formula  space group  system  functional  remark  result
alpha-quartz SiO2  P3221  Mg on Si's site next to N on O's site, charge -1, spin 1, about C1 symmetry, nucleus: O with 1 Si at 1.56 Å and 1 Mg at 1.86 Å, 2.91 Å from the atom with the most spin  PBEsol on HSE06 geometries  -  isotropic hyperfine parameter a for ¹⁷O -4.06 MHz; axial component of the ¹⁷O hyperfine tensor, (A∥ − A_iso)/2 -3.38 MHz; oxygen-17 quadrupole coupling constant (QCC) -2.14 MHz; site spin magnetisation (Voronoi-cell integration) 0.042 electrons
m-HfO2  -  Au interstitial (Au_{i}), charge +2, spin 1/2, about Ci symmetry, nucleus: O with 3 Hf at 2.03 to 2.14 Å, 4.75 Å from the atom with the most spin, mean of 2 alike  r²SCAN on HSE06 geometries  this charge is never the stable one; in a test radical the isotropic part was over 25% off the all-electron value  isotropic hyperfine parameter a for ¹⁷O -3.33 MHz; axial component of the ¹⁷O hyperfine tensor, (A∥ − A_iso)/2 -1.43 MHz
α-Al2O3  R-3c, #167  H–H complex (H_{i}–H_{i}), charge -1, spin 1/2, about C1 symmetry, nucleus: O with 4 Al at 1.86 to 1.99 Å and 1 H at 2.02 Å, 2.02 Å from the atom with the most spin  r²SCAN on HSE06 geometries  this charge is never the stable one; in a test radical the isotropic part was over 25% off the all-electron value  isotropic hyperfine parameter a for ¹⁷O -42.1 MHz; axial component of the ¹⁷O hyperfine tensor, (A∥ − A_iso)/2 -9.80 MHz